Simulation summary

1. InLi (Fd3̄m): DFT (LDA) (remark: doubtful) near-Fermi-level density of states (DOS, window half-width ≈ 0.2 eV) 0.166 states/eV per atom
2. Ga₂SbB₃As₆ (P3m1): rev-vdW-DF2 volume per atom 17.7 Å³/atom
3. Ta₂LiAgO₆ (Cmmm), at 6 GPa: CHGNet 0.3.0 (machine-learned potential) volume per atom 11.7 Å³/atom
4. wurtzite ZnSe (P63mc), -1.5% biaxial strain in the (0001) plane: DFT-PBE calculated lowest direct bandgap 1.288 eV; vs experimental value: unstrained ZnSe (wurtzite, P63mc): band gap 2.79 eV (0 K)
5. hexagonal-diamond Ge, at 3 GPa: AM05 softest optical mode frequency at q = 0 (negative if unstable) 46.51 cm^-1
6. CdZn5O6 (P3m1), -1% biaxial strain in the (0001) plane: DFT-PBE ε_⊥ (normal to the (0001) plane) 0.894 %
7. tetragonal ZrOS, -3% uniaxial strain along [110]: DFT-PBEsol calculated bandgap energy 0.49 eV
8. Sb₂Se₂Te (R3̄m), +3% biaxial strain in the (0001) plane: PET-OMat-S+D3(BJ) (machine-learned potential) strain energy E_s 9.012 meV atom⁻¹, avg. in-plane stress (+ = tension) 1.719 GPa
9. ZrSiC₂ (P6₃mc): DFT-PBEsol volume per atom 13.2 Å³/atom
10. GaBNSb (P6̄m2), on the lattice of AlBNSb: HSE06+D3(BJ) calculated bandgap energy 0.00 eV
11. Mn₂Rb₂Sb₂O₇ (Imm2): PBE+U magnetic moment per atom 0.61 μB/atom
12. W3Al5 (P4/mmm): DFT-PBEsol near-Fermi-level density of states (DOS, window half-width ≈ 0.2 eV) 0.610 states/eV per atom